First-principles data

We ran harmonic transition-state theory on RPBE//rev-vdW-DF2 on Mo(110): cyclo[CH₂CH₂CH₂CH₂CH₂CH]* → cyclo[CH₂CH₂CH₂CH₂CHCH]* + H* and found that its log10 of the forward rate constant in s⁻¹ at 200 °C is 9.1, its log10 of the forward rate constant in s⁻¹ at 300 °C is 9.7, its log10 of the forward rate constant in s⁻¹ at 400 °C is 10.2 and its log10 of the site-normalized backward rate constant in s⁻¹ at unit coverages, 300 °C is 5.2.

When Ru(CH₃C(CH)C(CH₂)CH₃)(CO)₃* → Ru(CO)₃* + CH₃C(CH)C(CH₂)CH₃* on Ru(101̄5) is calculated with harmonic transition-state theory on rev-vdW-DF2 (remark: this method missed its lab check on barriers), the log10 of the forward rate constant in s⁻¹ at 200 °C is 8.1, the log10 of the forward rate constant in s⁻¹ at 300 °C is 8.9, the log10 of the forward rate constant in s⁻¹ at 400 °C is 9.5 and the log10 of the site-normalized backward rate constant in s⁻¹ at unit coverages, 300 °C is 7.7.